Si4CGe3 (space group Amm2)
functional: rSCAN
density of states within about 0.2 eV of the Fermi level: 0.086 states/eV per atom

RhCo (space group R-3m), ε = +1.6% along [0001], all other strain components zero
functional: DFT (PBEsol)
density of states within about 0.2 eV of the Fermi level: 1.505 states/eV per atom
mean Fermi velocity: 3.534 10⁵ m/s
spin polarisation near the Fermi level: -21.64 %
largest spin moment on one atom: 1.779 μB
uniaxial stress, positive in tension: 6.625 GPa